We ran GGA-PBEsol on the Ti-Ir-Zn compound Ti4IrZn3 (P4/mmm, No. 123) and found that its bulk modulus B0 is 151 GPa. When Ir2CoNi (C2/m) is calculated with MACE-MPA-0 (machine-learned potential), the bulk modulus B0 is 294 GPa.